| crystal | case | method | remark | result |
|---|---|---|---|---|
| low-density a-InGaZnO4 (ρ = 5.24 g/cm³) | Zn atom (neighbours O at 1.96, 1.98 and 2.03 Å; H at 1.65 Å; nearest metal In at 3.13 Å; 1.65 Å from the defect) at an O vacancy holding one H (charge -1; as H on metal; the missing O was bonded to 2 In and 1 Zn; nearest metals In at 1.5 Å, In at 1.8 Å, Zn at 2.1 Å, Ga at 3.3 Å and Zn at 3.5 Å) | LAK on r²SCAN geometries | such values missed their lab check; a learned potential made the glass; it may ionize in a larger cell; metals trap two of the electrons, and in HSE06 such forms are almost never as stable as charge +1 | QCC C_Q for Zn-67 13.7 MHz; electric-field-gradient (EFG) asymmetry η 0.55 |
| formation of Si(OH)2(CH2NH2)(OP(O)(OH)2) and SiH3(OH) from Si(OH)2(OSiH3)(CH2NH2) and H3PO4 in water | undissociated molecules at 1 mol/L in pure water, no explicit solvent | ωB97M-V/SMD//B3LYP-D4 | checked against only a few measurements | ΔG_rxn at 25 °C -52.0 kJ/mol; Δ_rE (electronic) -68.7 kJ/mol |